First-principles data

Au8Sn2SiGeSb4 [C2/m]
functional: HSE06 hybrid DFT
calculated band gap E_g: 0.0 eV

MgLaAu2Zn2 [P-3m1], (10-10) surface, 11.6 Å film
functional: AM05
workfunction: 3.8 eV

MgCdTeSe [No. 9]
functional: MACE-MPA-0 (machine-learned potential)
mean atomic volume: 32 Å³/atom

Rb2PtC6N6 [No. 162]
functional: DFT (PBEsol)
compression modulus: 15 GPa

YScHf2P4 [P2/m], Sb substituting for P (next to 3 Hf, 1 Sc and 2 Y), 1 in 16
functional: HSE06 hybrid DFT
ΔE_sub: 2.1 eV

FeIrPt6 (100) surface [No. 139], 5.8 Å thin film
functional: HSE06 hybrid DFT
near-Fermi-level density of states (DOS, window half-width ≈ 0.2 eV): 0.574 states/eV per atom
near-E_F spin polarization: -27.68 %
highest spin magnetic moment among all atomic sites: 3.795 μB

Na3NbS2Se2 [Fmm2], neutral Se-on-Nb antisite, 32-atom cell, from the pure elements
functional: r2SCAN meta-GGA
ΔE_f: 4.7 eV

SrIn2Bi [Pmmn]
functional: r2SCAN meta-GGA
lattice parameter a: 4.782 Å
b-axis lattice constant: 6.755 Å
unit-cell edge length c: 7.984 Å
mass per unit volume: 6.777 g/cm3
mean nearest-neighbour (NN) spacing: 3.209 Å
shortest interatomic distance: 3.068 Å

Mg2Rh (110) surface [No. 139], 8.9 Å thin film
functional: DFT (PBEsol)
surface energy: 1.5 J/m^2

Li2WPd9 [No. 123]
functional: TASK
near-Fermi-level density of states (DOS, window half-width ≈ 0.4 eV): 0.716 states/eV per atom

MgCu2SiS2TeSe [No. 8]
functional: optPBE-vdW
m_e*: 0.18 m0

CuHg2AlTe4 [Pmn21]
functional: DFT (PBEsol)
enthalpy of formation: -0.2 eV per atom

ilmenite-type CaSnO3 (11-20) surface, 11.0 Å thin film
functional: rigid-ion Morse (force field)
surface energy: 1.7 J/m^2

Pb7SnSe8 [No. 2], neutral selenium vacancy (site 3 of 4), 32-atom supercell
functional: HSE06 hybrid DFT
calculated HOMO-LUMO gap: 0.189 eV

RbCaVCl6 [No. 149]
functional: LDA+U
highest spin magnetic moment among all atomic sites: 1.981 μB

MgIn2Se4 [No. 227], neutral indium antisite on the magnesium site, 28-atom supercell, elemental reference states
functional: DFT (PBEsol)
ΔE_f: 1.7 eV

alpha-Ta2C, lead atom occupying a tantalum lattice site, substitution level 1/18
functional: MACE-MPA-0 (machine-learned potential)
ΔE_sub: 4.5 eV

In3Ga2AlAs6 [No. 1], sulfur atom occupying an arsenic lattice site (site 1 of 3), substitution level 1/18
functional: HSE06 hybrid DFT
calculated widest gap in the density of states around E_F: 0.761 eV
calculated HOMO-LUMO gap: 0.000 eV

LaIrAs2 [R-3m], (11-20) surface, 10.2 Å film
functional: HSE06 hybrid DFT
remark: doubtful: it includes the strain energy of another functional's geometry
surface energy: 1.3 J/m^2

Co2AgAl4 [No. 160], iron atom occupying a cobalt lattice site (3-fold site), substitution level 1/8
functional: PBEsol+DMFT
largest lasting magnetic moment of any d shell in the paramagnetic regime: 2.169 μB
largest equal-time local magnetic moment of any d shell: 2.491 μB

Al2AsSb [R-3m]
functional: r2SCAN meta-GGA
lattice parameter a: 3.807 Å
unit-cell edge length c: 19.84 Å

HfTa5Mo4 (101) surface [No. 123], 12.6 Å thin film
functional: r²SCAN+SOC
calculated band gap E_g: 0.0 eV

Au5Sb3 [No. 25], phosphorus atom occupying an antimony lattice site (site 1 of 3), substitution level 1/12
functional: optB88-vdW
remark: doubtful
near-Fermi-level density of states (DOS, window half-width ≈ 0.4 eV): 0.324 states/eV per atom

6R-TaS2, indium atom occupying a tantalum lattice site (site 1 of 2), substitution level 1/8
functional: rVV10
ΔE_sub: 2.7 eV